Task: estimate the RPBE//rev-vdW-DF2 result for AlH(N(CH3)3)* → AlH* + N(CH3)3* on the Al-terminated RuAl(100) surface (remark: no saddle was found on the path).
Answer: energy barrier of the proposed pathway from the adsorbed reactant 0.19 eV

Task: estimate the HSE06 on r2SCAN geometries result for an In atom (bonded to 6 O at 2.09 to 2.38 Å) in amorphous InGaZnO4 (cooled at 3 K/ps) (defect-free, quenched sample 4) (remark: such values missed their lab check, which had only other elements; a learned potential made the glass).
Answer: indium-115 quadrupolar coupling C_Q -245 MHz

Q: What does RPBE//rev-vdW-DF2 give for H atom transfer from adsorbed CH3C to the Si-terminated Mo3Si(110) surface, leaving CH2C*?
A: The barrier height from the adsorbed reactant to the transition state is 0.70 eV.

Q: What does LDA on r2SCAN+rVV10 geometries give for a free-standing (101) film of 8 cation layers cut from polar orthorhombic (Pca21) HfO2 (polar axis c, with 5 H2O taken up on each face per 36 Å² cell) (remark: not checked against measurements)?
A: The E(parent bulk) − E(monoclinic P21/c bulk) is 48.6 meV per cation.

Q: What does DFT (PBEsol) give for a step-edge kink (close-packed B step with triangular microfacets) on the (111) facet of platinum (Pt) (Fm-3m) (derived from the unreconstructed high-index (17 19 9) face with one kink every 12.5 Å and 8.0 Å wide terraces) (remark: the same calculation in r2SCAN+rVV10 missed its lab check; not converged with the slab's thickness or the k-mesh)?
A: The energy cost of forming a single kink is 262 meV, the inverse linear density of thermal kinks estimated at 25 °C with no kink–kink interaction is 3700 nm, the inverse linear density of thermal kinks estimated at 200 °C with no kink–kink interaction is 85 nm and the inverse linear density of thermal kinks estimated at 400 °C with no kink–kink interaction is 13 nm.

Q: What does ωB97M-V//ωB97X-D3(BJ) give for the gas-phase dissociation CuCl(NCMe)⁻ → Cu(NCMe) + Cl⁻ (NCMe: acetonitrile) (remark: not checked against measurements)?
A: The dissociation energy D_0 is 1.94 eV.

Q: What does ωB97M-V/SMD//B3LYP-D4 give for the transition state in the aqueous cleavage of the Al-O bond of [Al(OH)3-OSi(OH)3]⁻ (a cluster model of a silicate of Al) by water (3 further explicit waters, in pure water, hydrolysis; at this point: Al-O breaks and 2 H transfers)?
A: The Al-O Wiberg bond order (bond to the leaving group) is 0.33, the intrinsic atomic orbital (IAO) charge on the Al center is 1.46 e and the IAO atomic charge on the departing O atom is -0.95 e.

Q: What does transition-state theory on PBE0-D3(BJ) on r2SCAN+rVV10 geometries give for one N2 molecule in methyl-terminated OSG (SiCOH) with Me/Si ≈ 0.33 (Si30C10O55H30 cell) (remark: not checked against measurements; the glass is a bond-switching model; uncertain by an order of magnitude or more; a real film may be far more permeable; in some cells what the saddle joins is unconfirmed, or the top is approximate, as no saddle converged, or the barrier is only a lower bound for its path)?
A: The base-10 logarithm of the dilute-gas permeability P in mol/(m s Pa) at 25 °C, median across 5 cells is -23.6, the base-10 logarithm of the dilute-gas permeability P in mol/(m s Pa) at 200 °C, median across 5 cells is -20.3 and the base-10 logarithm of the dilute-gas permeability P in mol/(m s Pa) at 400 °C, median across 5 cells is -18.6.